Simulation summary

Within harmonic transition-state theory on optB88-vdW//rev-vdW-DF2, the reaction AlCl3* → AlCl2* + Cl* on Al-terminated θ-CuAl2(001) precovered with 2.2 acac per nm² (1.83 nm² cell, acac: acetylacetonate) (remark: the same calculation in rev-vdW-DF2 missed its lab check on clean surfaces' barriers; the saddle has no imaginary mode on a rigid slab; the surface itself rearranges; counts from the reactant's rearranged layer; the top may be too high, as its layer is in a higher form than the reactant's; may be too fast, as any rise to the separated fragments isn't counted) is found to have a log10 γ (reaction probability per gas-phase collision with the surface, no blocking by the layer, 300 °C) of 0.0.
An O atom (of a hydroxyl; neighbours Ga at 1.91 Å (which has 4 O), Ga at 1.98 Å (4 O); H at 0.988 Å; 0.99 Å from the defect) at interstitial H (charge -1; as a hydroxyl; nearest metals Ga at 2.5 Å, Ga at 2.5 Å, Ga at 2.7 Å, Ga at 2.9 Å and Zn at 2.9 Å) in amorphous In-Ga-Zn oxide (In:Ga:Zn = 1:4:1) was studied in r2SCAN (remark: such values missed their lab check; a learned potential made the glass; metals trap two of the electrons, and in HSE06 such forms are almost never as stable as charge +1; includes a lasting rearrangement of the glass), where its ¹⁷O C_Q equals 7.16 MHz and its electric-field-gradient (EFG) asymmetry η equals 0.53.
the surface reaction SiH3N(C(CH3)(NCH(CH3)2))(CH(CH3)2)(ads) → SiH2N(C(CH3)(NCH(CH3)2))(CH(CH3)2)(ads) + H(ads) on Cu(111) was studied in RPBE//rev-vdW-DF2 (remark: not checked against measurements; a lower, chelated state may have been missed), where its reaction energy at infinite separation of the adsorbed species equals -0.76 eV.
Within r2SCAN, an O atom (bonded to 2 Ga and 1 Zn; 2.73 Å from the defect) at an O vacancy holding two H (charge 0; as two H on metals; the missing O was bonded to 2 Ga and 2 Zn; nearest metals Zn at 1.7 Å, Ga at 2.0 Å, Ga at 2.2 Å, Zn at 2.4 Å and Zn at 3.5 Å) in amorphous Ga-Zn-O with Ga:Zn = 2:1 (remark: not checked against measurements; a learned potential made the glass; with the core hole its sign may differ) is found to have an initial-state O 1s core-level shift (CLS) from the mean O binding energy in the defect-free film of -0.48 eV and an O 1s binding energy shift in the initial-state approximation, relative to the same atom without the defect of -0.03 eV.
Within HSE06-D3(BJ)//r²SCAN+rVV10 with a ωB97M-V cluster correction, the etch step (*Ge)SiH2(OH) + HF(g) + H2O(g) → *GeH + H2O(g) + SiH2F(OH)(g) (HF breaking the last Si-Ge back bond, with H2O as the proton's relay) on H-terminated Ge(111) (one H per surface Ge atom) (1.25 nm² cell) (remark: not checked against measurements) is found to have a simultaneous adsorption energy of both reactant molecules (below zero when bound) of -0.86 eV, a ΔE_rxn with reactants and products at infinite separation of -1.10 eV, a reaction energy from separated reactants to adsorbed products of -1.57 eV and a total desorption energy of the two gaseous products of 0.47 eV.
Within TASK on r²SCAN geometries, MgZnO2 (Pmc21) with Sb on 12.5% of the Zn sites (2.6×10²¹ cm⁻³) (ordered alloy, periodic array of neutral dopants, at the undoped r2SCAN lattice, site symmetry m, no spin-orbit coupling) (remark: not checked against measurements; the host is distorted throughout the cell; another form is close in energy, and other methods may prefer it; the conduction band edge is ill-defined) is found to have an energy shift of the lowest minority-spin split CBM level relative to the undoped host of -2.790 eV, a spectral weight carried by the lowest level split from the bottom of the conduction band, for minority spin of 32 %, a ΔE_CBM (doped − undoped, 2nd-lowest sublevel, minority spin) of 0.800 eV and a spectral weight of the 2nd-lowest sublevel of the split CB edge for minority spin of 64 %.
Within r²SCAN+rVV10, the band of the O-H stretch of hydrogen-bonded OH bonded to Si (the lower in wavenumber of 2 such; one mode per cell) at the reacting site before the step Ta-O-H* + HfCl4 → Ta-O-HfCl3* + HCl (earlier: TaCl5 binds at O-H and loses Cl as HCl, then H2O replaces the grafted group's Cl with OH, releasing HCl (four times)) on α-cristobalite SiO2(101) with 4.9 single silanols per nm² (1.6 nm² cell) (remark: such values missed their lab check in r2SCAN+rVV10; rough for a hydrogen-bonded group) is found to have an anharmonic wavenumber ν̃_anh (Morse approximation) of 2784 1/cm.
nitrogen substituting for oxygen near the interface of amorphous Al2O3 on amorphous InGaZn4O7 (0.0 Å into the amorphous Al2O3 from interface 1, at a site bonded to 2 Al + 2 Zn, Fermi level at the VBM of amorphous InGaZn4O7, against N2 molecules and O2 molecules) was studied in HISS (remark: one site in one model; includes a wider rearrangement of the stack; not checked against measurements), where its formation energy, charge state +3 equals -0.19 eV and its formation energy, charge state +2 equals 0.85 eV.
Within r²SCAN with semicore states, a Zn atom (bonded to 4 O at 1.97 to 2.04 Å) in amorphous In-Zn-O with In:Zn = 1:5 (defect-free, quenched sample 3) (remark: such values missed their lab check; a learned potential made the glass) is found to have a ⁶⁷Zn NQCC (C_Q) of 22.1 MHz.
An O atom (in C13H17HfO; bonded to C and Hf) of reacted Hf(MeCp)2Me(OMe) (split into C13H17ClHfO (with Cl from the slab, with no bond to the surface) and CH3 (on Si)) on Si(100)-(2×1):Cl with Cl–Si–Si–Cl dimers (coverage 0.42 per nm²) was studied in HSE06 ΔSCF on r²SCAN+rVV10 geometries (remark: its lab check passed, but had no case like this; other products may be lower), where its O 1s binding energy (referenced to the vacuum level of the adsorbate-free surface, calibrated to one measured line) equals 535.93 eV.
the F_O defect in a-In-Ga-Zn-O with a cation ratio of In:Ga:Zn = 2:1:2 (mean over sites) was studied in HSE06 + transition-state theory with r²SCAN prefactors (remark: a learned potential made the glass; not checked against measurements; a lower hop is often missed; one hop doesn't show how mobile it is), where its lg of the lowest-barrier F migration-hop rate in s⁻¹, charge +1, at 100 °C equals -6.5, its lg of the lowest-barrier F migration-hop rate in s⁻¹, charge +1, at 250 °C equals -0.8 and its lg of the lowest-barrier F migration-hop rate in s⁻¹, charge +1, at 400 °C equals 2.3.
The As_O defect in bixbyite indium oxide (Ia-3) (net spin 0 μB at charge +5 and 1 μB at charge +4, in a metastable form at charge +5) was studied in HISS (remark: it has rearranged away from the named sites; one charge is never the lowest (negative U); an unsure charge correction), where its configuration coordinate displacement ΔQ for the +5/+4 transition equals 9.27 amu^½ Å and its maximum ionic displacement between the +5 and +4 charge states equals 1.24 Å.
Within r²SCAN+rVV10, the reaction Si-C + H2S → Si-SH + H-C of one molecule with one Si-C bond in hydrogenated amorphous silicon carbide (a-SiC:H, 42 at.% H, Si40C44H60 cell) (at one 1.89 Å bond picked for a low product, with the attacked Si bonded to 4 C, and the leaving C to 1 H and 3 Si at angles of 84°, 113° and 116° to the bond) (remark: the glass is a bond-switching model; the highest of 2 saddles; rough, as the saddle's unstable mode wasn't resolved) is found to have a zero-point energy (ZPE) contribution to the transition state energy, referenced to the isolated molecule and the empty glass of 0.06 eV.
gaseous Sb(NMe2)3 (name: tris(dimethylamido)antimony) was studied in binary-encounter-Bethe (BEB) theory on G0W0 levels//ωB97X-D3(BJ) (remark: not checked against measurements), where its total electron ionization cross section at 8 eV equals 0.0512 Å², its total electron ionization cross section at 10 eV equals 1.06 Å², its total electron ionization cross section at 12 eV equals 2.52 Å², its total electron ionization cross section at 15 eV equals 5.60 Å², its total electron ionization cross section at 20 eV equals 12.5 Å² and its total electron ionization cross section at 30 eV equals 22.3 Å².
Within LAK on r²SCAN geometries, an In atom (bonded to 5 O; 2.65 Å from the defect) at interstitial H (charge +1; as a hydroxyl; nearest metals Zn at 2.4 Å, In at 2.6 Å, In at 2.7 Å, In at 2.8 Å and Zn at 2.8 Å) in amorphous In-Zn oxide (In:Zn = 5:1) (remark: such values missed their lab check, which had only other elements; a learned potential made the glass) is found to have a ¹¹⁵In nuclear quadrupole coupling constant (C_Q) of -145 MHz.
An ordered monolayer of the aminosilane C16H34F3NSi (O-H* + R-SiMe2(NMe2) → O-SiMe2R* + HNMe2, R = 12,12,12-trifluorododecyl) on OH-saturated 4H-SiC(0001), each outermost Si carrying one OH (3.05 molecules per nm², 1 per cell) was studied in rev-vdW-DF2 (remark: this kind of calculation missed its lab check; on the hexagonally stacked one of this polytype's two terraces; such changes were mostly too negative; the uncoated slab has two close forms, which differ in work function; the reference surface relaxed to a lower form), where its vacuum level shift ΔE_vac on coating, excluding band bending equals 1.12 eV.
Cu substituting for Ni at the Σ5 (210)[001] symmetric tilt grain boundary in fluorite NiSi2 (one solute atom per 1.30 nm²) was studied in RPBE (remark: not checked against measurements; the fracture surfaces are metastable; the cut leaves faces that lie above the crystal's plain ones), where its Δ(2γ_int) per solute atom in the Rice-Wang model, solute at its most stable site on either fracture surface (negative = embrittling) equals -0.53 eV.
Within r2SCAN, brittle cleavage parallel to the (10-10) crystallographic plane of AlCTi2 (P6_3/mmc) (MAX-phase structure, a corrugated cut whose sides interlock by 0.88 Å, with Al outermost on both sides) is found to have a constrained (uniaxial-strain) modulus M normal to the plane of 324 GPa.
splitting of CHCHCCH* into C2H2* + CHC* on the mixed hafnium/nitrogen-terminated HfN(100) surface was studied in rev-vdW-DF2, where its C···C distance in the TS, breaking bond equals 2.13 Å, its TS imaginary mode frequency with a frozen slab (absolute value) equals 261 1/cm, its q_ads(TS), net Bader charge equals -1.99 e and its zero-point energy contribution to the forward activation barrier equals -0.11 eV.
Within r²SCAN with semicore states, an O atom (bonded to 2 In and 1 Ga at 1.83 to 2.16 Å) in amorphous In-Ga-O with In:Ga = 2:1 (defect-free, quenched sample 5) (remark: such values missed their lab check; a learned potential made the glass) is found to have a ¹⁷O C_Q of 5.31 MHz.
Within LDA on r²SCAN+rVV10 geometries, a slab model of the orthorhombic Pca21 Hf0.5Zr0.5O2 (001) surface (free-standing, 6 cation layers) (polar axis c, Hf and Zr in alternate planes, 1×2 cell, with 2 × (OH⁻ added on the positive face and H⁺ added on the negative face), doped with 2 In for Hf and 1 O vacancy per 53 Å² cell, dopants in the outermost cation layer at the polarization's negative face) (remark: not checked against measurements; includes a lasting rearrangement of the host; sensitive to the arrangement of H) is found to have a doping-induced change in the vacuum level difference (positive polar surface minus negative polar surface) of -0.08 eV.
Within r2SCAN, a Ge vacancy near the interface of SiO2 on Si0.75Ge0.25(110) strained to Si (4.8 Å into the Si0.75Ge0.25 from interface 1, at a site bonded to 1 Ge + 3 Si) (remark: one site in one model; one charge is only metastable; a nearby site is lower; a lower state of another sort isn't counted; the same calculation in HSE06 missed its lab check) is found to have a Fermi level position above the Si0.75Ge0.25 VBM where the stable charge state changes between +1 and 0 of -0.38 eV.
polar orthorhombic (Pca21) HfO2 with Be on 3.12% of the cation sites and compensating vacancies on 1.56% of the O sites ((111) film at +2% biaxial strain, one quasi-random Hf31BeO63 cell, uniform polarization reversal through the tetragonal structure) was studied in HSE06 on r²SCAN+rVV10 geometries (remark: not checked against measurements; the tetragonal structure is distorted), where its ferroelectric switching energy barrier equals 55.0 meV per formula unit.
The reaction C2H5* → H* + C2H4(g) (β-hydride elimination; the group's β H atom goes to a surface Sb atom that is three or more bonds from its site) at two bonded surface atoms (Ga-C2H5 and bare Sb) on otherwise clean GaSb(110) surface (1.58 nm² cell) was studied in r²SCAN+rVV10, where its net charge of the reacting Ga atom from Bader analysis of the transition state equals 0.59 e, its net charge of the reacting Sb atom from Bader analysis of the transition state equals -0.09 e and its net charge of the reacting H atom from Bader analysis of the transition state equals -0.18 e.
An O atom (bonded to 2 Ga and 1 Zn; 2.55 Å from the defect) at an O vacancy holding one H (charge +1; as H on metal; the missing O was bonded to 3 Ga and 1 Zn; nearest metals Ga at 1.7 Å, Ga at 2.1 Å, Ga at 2.3 Å, Zn at 2.8 Å and Ga at 3.5 Å) in amorphous Ga-Zn-O with Ga:Zn = 5:1 was studied in HSE06 on r²SCAN geometries (remark: such values missed their lab check; a learned potential made the glass), where its ¹⁷O C_Q equals 5.10 MHz.
Within r²SCAN on HSE06 geometries, La_Zr–V_O in zircon (ZrSiO4) (charge -2, spin 1/2, about Cs symmetry, nucleus: Si with 3 O at 1.69 to 1.72 Å, 3.03 Å from the atom with the most spin) is found to have a Voronoi spin population of the atom of 0.098 electrons.
Within r²SCAN+rVV10, polar orthorhombic (Pca21) HfO2 with Al on 6.25% of the cation sites, Gd on 6.25% of the cation sites and compensating vacancies on 3.12% of the O sites (stress-free, one quasi-random Hf28Al2Gd2O62 cell, single domain, axis 1 the long one and 3 along the polarization as counted from fluorite) (remark: the polar phase is strongly distorted; functionals disagree widely) is found to have a clamped-ion piezoelectric stress constant e33 of 0.34 C m⁻² and an e33 − e33^(0), with e33^(0) the clamped-ion term of -0.74 C m⁻².
Within RPBE//r²SCAN+rVV10, the reaction Zr(CH3COO)2* + 2 F* → Zr vacancy + ZrF2(CH3COO)2(g) at a top Zr atom (originally bonded to 6 F; already out on the surface, 6.4 Å from its lattice site) on fluorinated (-111) surface of monoclinic ZrO2 with 18.0 F atoms per nm² (in a rebuilt form of the surface, 1.33 nm² cell) (remark: not checked against measurements; the surface has many rebuilt forms, and lower ones may exist; the surface is metastable, as it has a lower form) is found to have a desorption energy (E_des) of the etch product of 0.00 eV.
an O vacancy with added NH near the interface of nitrided SiO2 on the polar faces of 4H-SiC (0.9 Å into the amorphous SiO2 from interface 1, the Si face, (0001), of 4H-SiC against nitrided SiO2) was studied in HSE06 (remark: one site in one model; the passivant doesn't stay bonded at the defect; includes a wider rearrangement of the stack; its rebonding leaves an atom further out short of a bond; not checked against measurements), where its E_bind (>0 = bound) relative to free NH•, charge +2 before and after equals 7.75 eV, its E_bind (>0 = bound) relative to free NH•, charge +1 before and after equals 7.19 eV and its binding energy (positive if bound) relative to a free NH radical (Fermi level at the VBM of 4H-SiC) equals 7.75 eV.
Within r²SCAN ΔSCF on r²SCAN+rVV10 geometries, a C atom (bonded to 3 H and Hf) of intact adsorbed Hf(MeCp)2Me(OMe) on amorphous Al2O3 with 7.2 OH per nm² (coverage 0.45 per nm²) (remark: its lab check passed, but had no case like this; one small patch, and a learned potential made the glass; the surface is metastable, as it has a lower form; a bond of the surface opens) is found to have a C 1s binding energy (referenced to the vacuum level of the adsorbate-free surface, calibrated to one measured line) of 287.71 eV.
Within r2SCAN, Se-substituted polar orthorhombic HfO2 (Pca2_1) with Se on 1.56% of the anion sites (stress-free, Hf32O63Se cell, single domain, axis 1 the long one and 3 along the polarization as counted from fluorite) (remark: not checked against measurements) is found to have an elastic stiffness constant C11 of 374 GPa, an elastic stiffness constant C22 of 397 GPa, an elastic stiffness constant C33 of 388 GPa, an elastic stiffness constant C23 of 129 GPa, an elastic stiffness constant C13 of 105 GPa and an elastic stiffness constant C12 of 146 GPa.
Within optB88-vdW//rev-vdW-DF2, the dissociation of adsorbed SiH2I2 into adsorbed SiH2I and I on the Si-terminated (111) surface of C54-phase TiSi2 with 8.8 preadsorbed Si atoms per nm² (1.36 nm² cell) (remark: not checked against measurements) is found to have a reaction energy at infinite separation of the adsorbed species of -0.60 eV.